Calculated properties

When Cd3SnSe4 (space group I-42m) (+1% uniaxial strain along [100]) is calculated with PBEsol, the lowest optical phonon at the zone centre (negative if imaginary) is 32.32 cm⁻¹.

When triclinic HgI2Cl (space group P1) is calculated with SCAN+rVV10, the energy of formation is -0.56 eV/atom.

When MgHgIrCu3 (space group R3m) is calculated with HISS, the density of states within about 0.4 eV of the Fermi level is 0.284 states/eV per atom and the energy of mixing from Mg2IrCu3 and Hg2IrCu3 in the R-3m structure is -37.04 meV/atom.

We ran PBEsol on monoclinic AuSnIn2 (space group Pm) and found that its density of states within about 0.2 eV of the Fermi level is 0.376 states/eV per atom, its mean Fermi velocity is 9.009 10⁵ m/s, its shear modulus (Hill average) is 12.86 GPa, its Young's modulus (Hill average) is 36.01 GPa, its Drude plasma energy (mean over directions) is 6.706 eV and its resistivity times mean free path, ρλ (mean over directions) is 12.17 10⁻¹⁶ Ω m².

When MgAl2B6 (space group P6/mmm) is calculated with PET-OMat-S (machine-learned potential), the elastic constant C44 is 44.33 GPa and the Poisson's ratio (Hill average) is 0.234.

When orthorhombic NbVPt8 (space group Cmmm) is calculated with PET-OMat-S (machine-learned potential), the lowest optical phonon at the zone centre (negative if imaginary) is 58.03 cm⁻¹.

We ran Stillinger-Weber (force field) on Cd3ZnSTe3 (space group R3m) (remark: without LO-TO splitting) and found that its top optical phonon is 341 cm-1.

We ran TM on orthorhombic Rb2AuCl (space group Cmcm) (ε_[010] = +1.2%, uniaxial) and found that its energy relative to the unstrained cell is 0.376 meV/atom and its uniaxial stress, positive in tension is 0.312 GPa.